Computed values

crystal  symmetry  case  method  result
TiAgAl<sub>2</sub>  P4mm  -  PBEsol+DMFT  maximum PM-phase persistent d-shell moment 0.200 μB; largest instantaneous d-shell magnetic moment 1.679 μB; quasiparticle mass enhancement 1/Z 1.168
MnIn  P6/mmm  +2% uniaxial strain along [11-20]  PBEsol+DMFT  maximum PM-phase persistent d-shell moment 3.485 μB; largest instantaneous d-shell magnetic moment 3.638 μB
Ru2W3CN4  P3m1  on the lattice of Ti2W3CN4  PBEsol+DMFT  maximum PM-phase persistent d-shell moment 0.299 μB; largest instantaneous d-shell magnetic moment 1.698 μB; quasiparticle mass enhancement 1/Z 1.200
WMoNiAl  F-43m  on the lattice of TaMoNiAl  PBEsol+DMFT  maximum PM-phase persistent d-shell moment 0.146 μB; largest instantaneous d-shell magnetic moment 1.671 μB; quasiparticle mass enhancement 1/Z 1.228
CrMoCo<sub>8</sub>  P4/m  -  PBEsol+DMFT  maximum PM-phase persistent d-shell moment 0.698 μB; largest instantaneous d-shell magnetic moment 2.273 μB; quasiparticle mass enhancement 1/Z 1.875
PdSb<sub>2</sub> (palladium diantimonide)  Pnnm  uniaxially strained by +1.2% along [010]  PBEsol+DMFT  maximum PM-phase persistent d-shell moment 0.018 μB; largest instantaneous d-shell magnetic moment 0.773 μB; quasiparticle mass enhancement 1/Z 1.009
CuCoPd<sub>2</sub>As<sub>2</sub>  P-4m2  -  PBEsol+DMFT  maximum PM-phase persistent d-shell moment 0.306 μB; largest instantaneous d-shell magnetic moment 1.435 μB; quasiparticle mass enhancement 1/Z 1.274
W<sub>2</sub>Co  I4/mcm  -  PBEsol+DMFT  maximum PM-phase persistent d-shell moment 0.109 μB; largest instantaneous d-shell magnetic moment 1.457 μB; quasiparticle mass enhancement 1/Z 1.107
NiCN<sub>2</sub> (nickel cyanamide)  R-3m  -1.5% biaxial strain parallel to (0001)  PBEsol+DMFT  maximum PM-phase persistent d-shell moment 1.775 μB; largest instantaneous d-shell magnetic moment 1.841 μB
Y<sub>4</sub>Fe<sub>4</sub>BC<sub>3</sub>  I4mm  -  PBEsol+DMFT  maximum PM-phase persistent d-shell moment 0.266 μB; largest instantaneous d-shell magnetic moment 1.716 μB; quasiparticle mass enhancement 1/Z 1.235
D019 Fe<sub>3</sub>Sn  P6<sub>3</sub>/mmc  -2.4% biaxial strain parallel to (0001)  PBEsol+DMFT  maximum PM-phase persistent d-shell moment 1.800 μB; largest instantaneous d-shell magnetic moment 2.329 μB; quasiparticle mass enhancement 1/Z 4.786
Cu<sub>2</sub>CdZnO<sub>4</sub>  I-42m  -  PBEsol+DMFT  maximum PM-phase persistent d-shell moment 0.806 μB; largest instantaneous d-shell magnetic moment 0.926 μB